formula, case, functional, remark, complexation free energy at 25 °C (reactant complex minus separated reactants) [kJ mol⁻¹], "relative Gibbs energy of TS1 (Si-O bond forming and H transfer, 25 °C, separated reactants taken as zero) [kJ mol⁻¹]", "ΔG(INT) vs. separated reactants (adduct, 25 °C) [kJ mol⁻¹]", "ΔG of TS2 vs. separated reactants (Si–O cleavage, 25 °C) [kJ mol⁻¹]", Gibbs free energy of the product complex relative to the separated reactants at 25 °C [kJ mol⁻¹]
the aqueous cleavage of the Si-O bond of Si(OSiH3)F2-OSiH3 (a cluster model of SiO2) by OH⁻, "4 further explicit waters, etchant at 1 mol/L, associative path", r²SCAN-D4/SMD//B3LYP-D4, this method missed its lab check, 27.2, 29.2, -50.2, 6.9, -43.4